Calculated properties

GGA-PBE gives zinc indium selenide (Aem2, No. 39) (remark: doubtful) a hole conductivity effective mass (directional harmonic mean) of 0.269 m_0.

GGA-PBE predicts that the indium scandium aluminum nitride InSc₂AlN₄ (P3m1, No. 156) has a hole conductivity effective mass (directional harmonic mean) of 0.806 m_0.